Crystal & Space group & Case & Method & Remark & Result & expt. \\
\hline
HgZnSe$_{2}$ & Cm & - & r²SCAN & - & frequency of the lowest Γ-point optical mode (negative values denote imaginary frequencies) 18.96 cm^-1 & - \\
CaLaPdGa & F$\bar{4}$3m & - & HSEsol & without LO-TO splitting & highest-frequency Γ mode without LO–TO splitting 182 cm^-1 & - \\
CdIn$_{4}$Sb$_{4}$S & R3m & - & HISS & - & calculated E$_{g}$ (direct) 0.634 eV; hole effective mass (harmonic mean over directions) 0.117 m₀ & - \\
PtPd$_{6}$Cu & Fm$\bar{3}$m & - & optB86b-vdW & - & cell volume per atom 14.6 Å3/atom & - \\
Pt$_{2}$CdAl & P4/mmm & with the lattice vectors of Pt$_{2}$CdZn & PBEsol+SOC & - & mean density of states in a window of roughly ±0.2 eV centred on E$_{F}$ 0.312 states/eV per atom; average Fermi velocity 6.823 10⁵ m/s & - \\
HfV$_{2}$N & P4/nmm & - & OFR2 & - & heat of formation -1.01 eV/atom & - \\
Na$_{2}$SiSeO$_{6}$ & R3 & - & HSE06 & - & calculated E$_{g}$ (direct) 5.308 eV & - \\
SnO2 & P6322 & - & HSE06 & - & calculated band-gap energy 3.94 eV & SnO2 (phase not stated): band gap 3.6 eV (macroscopic bulk) \\
BeZnGe2N4 & I-4 & at 3 GPa & HSE06 & - & calculated E$_{g}$ (direct) 3.921 eV & - \\
Sr8Co3Ru & Pm-3m & - & HSE06 & - & calculated band-gap energy 0.00 eV & - \\
K2Li2Cd2Se3S & C2 & - & r²SCAN & - & cell volume per atom 25.3 Å3/atom & - \\
CaLaPdAu & F$\bar{4}$3m & - & revTPSS & - & mean density of states in a window of roughly ±0.2 eV centred on E$_{F}$ 0.603 states/eV per atom; average Fermi velocity 5.797 10⁵ m/s & - \\
Sb$_{2}$S$_{2}$Se & R$\bar{3}$m & 4.5 GPa & r²SCAN+D3(BJ) & - & cell volume per atom 23.0 Å3/atom & - \\
Ba$_{2}$CoAl & R3m & with the lattice vectors of Ba$_{2}$CoGa & HSE06 & without LO-TO splitting & highest-frequency Γ mode without LO–TO splitting 248 cm^-1 & - \\
Ge2LaNbO6 & R3 & - & r²SCAN+rVV10 & doubtful & electron band mass 2.93 m₀ & - \\
VO3 & R-3m & - & vdW-DF & - & total magnetic moment per atom 0.00 μB per atom & - \\